Compound; Space group; System; Theory; Remark; Result
Mn-Au-Ag compound MnAu2Ag; I-4m2, tetragonal; -; PBEsol; -; lowest optical phonon at the zone centre (negative if imaginary) 97.43 cm⁻¹
Ti-Nb compound Ti4Nb3; I4/mmm, tetragonal; (110) surface plane, thickness t = 11.5 Å; PBEsol; -; work function 4.6 eV
Y-Ni-Al compound YNiAl3; Pnma, orthorhombic; (001) surface plane, thickness t = 15.8 Å; HSE06; -; work function 3.0 eV
V2MoCr; P4/mmm; -; N12; -; density of states within about 0.4 eV of the Fermi level 0.949 states/eV per atom
CoAg2Cu; R3m; (11-20) surface, 5.4 Å film; PBEsol; -; calculated band gap 0.0 eV
tantalum tungsten nitride Ta2WN3; P-6m2, hexagonal; (11-20) surface plane, thickness t = 4.4 Å; PBEsol; -; calculated band gap 0.0 eV
ordered Zr0.6Ti0.4N; I4/mmm, tetragonal; -; LDA; -; density of states within about 0.2 eV of the Fermi level 0.400 states/eV per atom
Sb2S2Te; R-3m, rhombohedral; -; r2SCAN+D3(BJ); -; volume 27 Å³/atom
AuLa2P2O(110) surface; C2/m, monoclinic; thickness t = 11.9 Å; r2SCAN+D3(BJ); -; electron affinity 2.4 eV
hafnium tantalum silicide HfTaSi; P4/nmm, tetragonal; (100) surface plane, thickness t = 7.6 Å; LDA; doubtful: it includes the strain energy of another functional's geometry; surface energy 2.9 J/m2
zinc-blende GaN; F-43m; neutral Ga vacancy, 32-atom cell; PBEsol; -; "mean outward shift of the defect site's first shell of neighbours 0.181 Å; largest shift of a host atom 0.181 Å"
calcium lanthanum yttrium telluride Ca3LaY3Te8; R-3m, rhombohedral; neutral Ca vacancy defect (VCa), 30-site supercell, all Δμ = 0 relative to the elemental phases; PET-OMAD-S (machine-learned potential); -; formation energy 1.8 eV
yttrium indium aluminum nitride YInAl4N6; Cm, monoclinic; Sc-on-Al substitution (ScAl) (site 1 of 2), 1 out of 12; r2SCAN+rVV10; -; substitution energy 0.1 eV
Nb-Pt-Zn compound NbPt12Zn3; P4/mmm, tetragonal; Ag-on-Pt substitution (AgPt) (site 1 of 5), 1 out of 24; r2SCAN+SOC; doubtful: it includes the strain energy of another functional's geometry; substitution energy 1.3 eV
defect chalcopyrite Ga2MnSe4; -; Ge-on-Ga substitution (GeGa) (site 2 of 2), Ge doping level: 25%; PBEsol+SOC; -; "net spin moment of the cell 9.083 μB; largest spin moment on one atom 4.119 μB; largest orbital moment on one atom, in size 0.023 μB"
Co-Pt-Ni-Al compound Co2PtNi3Al6; P2/m, monoclinic; (100) surface plane, thickness t = 12.2 Å; r2SCAN+rVV10; doubtful: it includes the strain energy of another functional's geometry; surface energy 2.2 J/m2